First-principles data

When the reaction Rh(acac)(CO)2* + O* → Rh(CO)2* + CH3C(O)2CHC(CH3)O* on Rh(111) precovered with 5.1 O per nm² (1.57 nm² cell, acac: acetylacetonate) is calculated with rev-vdW-DF2 (remark: the barrier may be too low, as DFT didn't follow the whole path; DFT didn't follow the whole path), the Rh-O distance in the transition state (breaking bond) is 2.08 Å, the C-O distance in the transition state (forming bond) is 1.71 Å, the magnitude of the transition state's imaginary frequency (rigid slab) is 326 cm-1, the net Bader charge on the adsorbate in the transition state is -0.78 e and the zero-point correction to the forward barrier is -0.06 eV.